DFT results

Task: estimate the PBEsol on HSE06 geometries result for the Y_Hf–N_O center in monoclinic HfO2 (charge -1, spin 1/2, on the O site with 4 Hf at a mean 2.20 Å, about C1 symmetry, nucleus: O with 3 Hf at 2.13 to 2.19 Å and 1 Y at 2.24 Å, 2.73 Å from the atom with the most spin) (remark: this charge is never the stable one).
Answer: ¹⁷O isotropic hyperfine coupling constant -5.20 MHz, uniaxial hyperfine constant b of the oxygen-17 nucleus (A∥ = a + 2b) -4.82 MHz, ¹⁷O quadrupole coupling constant 1.40 MHz and Voronoi spin population of the atom 0.028 electrons

Q: What does PBEsol on HSE06 geometries give for the Zn_Al–N_O center in sapphire (Al2O3) (charge 0, spin 1, about C1 symmetry, nucleus: O with 3 Al at 1.83 to 1.93 Å and 1 Zn at 2.14 Å, 2.68 Å from the atom with the most spin)?
A: The ¹⁷O isotropic hyperfine coupling constant is -7.45 MHz, the uniaxial hyperfine constant b of the oxygen-17 nucleus (A∥ = a + 2b) is -7.26 MHz, the ¹⁷O quadrupole coupling constant is 1.93 MHz and the Voronoi spin population of the atom is 0.089 electrons.